Simulation summary

formula	system	functional	remark	difference in average electron barrier height of the two interfaces (polarization up minus down) [eV]	energy difference between polarization states (up minus down) [J m⁻²]	first-order estimate of the voltage applied to the top electrode for equal stability of both polarities [V]
short-circuited Mo(110)/wurtzite Al$_{0.67}$Sc$_{0.33}$N(0001)/Mo(110) capacitor	8 cation planes thick, ordered alloy with zigzag chains of the rarer cation, bcc Mo strained to fit the film, abrupt single-domain model, with 1/3 N removed and 1/3 O added for each outermost cation at its top interface	r²SCAN+rVV10	not checked against measurements	-0.31	-0.23	0.11